Computed values

4H-SiC, B$_\text{C}$-Cl$_\text{C}$ pair, in its lowest form at each charge
functional: hybrid DFT (HSE06)
remark: not checked against measurements
relaxation volume ΔV$_{rel}$ of the 0 charge state: 16.5 Å^3
dE_f/dε for biaxial strain in the (001) plane, tension positive, q = 0: -467 meV/%
strain derivative of the defect formation energy for uniaxial stress along [100] (tensile strain positive), charge state 0, minimum over defect orientations: -199 meV/%
rate of change of the formation energy with uniaxial-stress tensile strain along [100], q = 0, highest value over orientations: -156 meV/%

alpha-quartz GeO2 (P3121), interstitial Sn, in the lowest form on its migration path
functional: DFT (r2SCAN)
remark: not checked against measurements
trace of the relaxation volume tensor for q = +2, E$_{F}$ at the VBM: 28.1 Å^3
relaxation volume in charge state +2 with the Fermi level at the conduction band minimum: 41.5 Å^3

alpha-quartz SiO2 (P3221), Al on Si's site next to S on O's site, in its lowest form at each charge
functional: DD-r2SCAN
remark: not checked against measurements
trace of the relaxation volume tensor for q = -1, E$_{F}$ at the VBM: 31.3 Å^3
relaxation volume in charge state -1 with the Fermi level at the conduction band minimum: 10.6 Å^3
change in formation energy per unit tensile biaxial strain in the (001) plane for charge state -1 with the Fermi level at the valence band maximum: -139 meV/%
dE_f/dε for uniaxial stress ∥ [100] (ε > 0 in tension, q = -1, E$_{F}$ = E$_{VBM}$, min. over orientations): -91 meV/%
upper limit over orientations of the formation energy vs. tensile strain slope, uniaxial stress along [100], charge -1, Fermi energy at the valence band edge: -28 meV/%

zinc-blende GaAs (F-43m), interstitial Ta, in its lowest form at each charge
functional: DFT (r2SCAN)
trace of the relaxation volume tensor for q = +2, E$_{F}$ at the VBM: 17.7 Å^3
relaxation volume in charge state +2 with the Fermi level at the conduction band minimum: 53.1 Å^3
change in formation energy per unit tensile biaxial strain in the (001) plane for charge state +2 with the Fermi level at the valence band maximum: -92 meV/%
formation energy strain slope, uniaxial tension ∥ [110], q = +2, E$_{F}$ − E$_{VBM}$ = 0: -45 meV/%

diamond-cubic Ge (Fd-3m), vacancy of Ge next to interstitial H, in its lowest form at each charge
functional: DD-r2SCAN
relaxation volume ΔV$_{rel}$ of the 0 charge state: -8.8 Å^3
lowest (most negative or least positive) strain derivative of the formation energy among defect orientations, (001) biaxial tension, q = 0: 20 meV/%
upper bound over defect orientations of the formation energy change per unit tensile biaxial strain in the (001) plane, defect charge 0: 119 meV/%
strain derivative of the defect formation energy for uniaxial stress along [110] (tensile strain positive), charge state 0, minimum over defect orientations: -12 meV/%
rate of change of the formation energy with uniaxial-stress tensile strain along [110], q = 0, highest value over orientations: 128 meV/%

bixbyite Y$_{2}$O$_{3}$, Ag$_\text{i}$ defect, in the lowest form on its migration path
functional: DFT (PBEsol)
remark: a rival form or path lies close; not checked against measurements
trace of the relaxation volume tensor for q = +1, E$_{F}$ at the VBM: 11.9 Å^3
relaxation volume in charge state +1 with the Fermi level at the conduction band minimum: 16.0 Å^3

α-Al$_{2}$O$_{3}$ (R$\bar{3}$c), Ge$_\text{Al}$-La$_\text{Al}$ pair, in its lowest form at each charge
functional: DFT (r2SCAN)
remark: not checked against measurements
trace of the relaxation volume tensor for q = -1, E$_{F}$ at the VBM: 29.2 Å^3
relaxation volume in charge state -1 with the Fermi level at the conduction band minimum: 21.2 Å^3
change in formation energy per unit tensile biaxial strain in the (001) plane for charge state -1 with the Fermi level at the valence band maximum: -1081 meV/%
dE_f/dε for uniaxial stress ∥ [100] (ε > 0 in tension, q = -1, E$_{F}$ = E$_{VBM}$, min. over orientations): -407 meV/%
upper limit over orientations of the formation energy vs. tensile strain slope, uniaxial stress along [100], charge -1, Fermi energy at the valence band edge: -350 meV/%

rutile SnO2 (P42/mnm), N on O's site next to Sb on Sn's site, in its lowest form at each charge
functional: DFT (r2SCAN)
remark: not checked against measurements
trace of the relaxation volume tensor for q = +1, E$_{F}$ at the VBM: 0.0 Å^3
relaxation volume in charge state +1 with the Fermi level at the conduction band minimum: 8.5 Å^3

rhombohedral LaAlO3 (R-3c), Mg on Al's site next to interstitial H, in its lowest form at each charge
functional: DD-r2SCAN
remark: rough, as the host's stress is far from linear; not checked against measurements
trace of the relaxation volume tensor for q = -2, E$_{F}$ at the VBM: 14.8 Å^3
relaxation volume in charge state -2 with the Fermi level at the conduction band minimum: 17.5 Å^3
change in formation energy per unit tensile biaxial strain in the (001) plane for charge state -2 with the Fermi level at the valence band maximum: -292 meV/%
dE_f/dε for uniaxial stress ∥ [100] (ε > 0 in tension, q = -2, E$_{F}$ = E$_{VBM}$, min. over orientations): -240 meV/%
upper limit over orientations of the formation energy vs. tensile strain slope, uniaxial stress along [100], charge -2, Fermi energy at the valence band edge: 27 meV/%

ZnO, Al$_\text{Zn}$-N$_\text{O}$ pair, in its lowest form at each charge
functional: hybrid DFT (HSE06)
remark: the pair may not be bound; not checked against measurements
trace of the relaxation volume tensor for q = +1, E$_{F}$ at the VBM: -0.7 Å^3
relaxation volume in charge state +1 with the Fermi level at the conduction band minimum: 1.9 Å^3
change in formation energy per unit tensile biaxial strain in the (001) plane for charge state +1 with the Fermi level at the valence band maximum: -46 meV/%
formation energy strain slope, uniaxial tension ∥ [100], q = +1, E$_{F}$ − E$_{VBM}$ = 0: -13 meV/%

AlN, B$_\text{Al}$-Ca$_\text{Al}$ pair, in its lowest form at each charge
functional: hybrid DFT (HSE06)
remark: not checked against measurements
relaxation volume ΔV$_{rel}$ of the 0 charge state: 8.4 Å^3
dE_f/dε for biaxial strain in the (001) plane, tension positive, q = 0: -233 meV/%
strain derivative of the defect formation energy for uniaxial stress along [100] (tensile strain positive), charge state 0, minimum over defect orientations: -126 meV/%
rate of change of the formation energy with uniaxial-stress tensile strain along [100], q = 0, highest value over orientations: 3 meV/%

zinc blende BN, C$_\text{N}$-V$_\text{N}$ pair, in the lowest form on its migration path
functional: DFT (r2SCAN)
remark: not checked against measurements
relaxation volume ΔV$_{rel}$ of the 0 charge state: 0.9 Å^3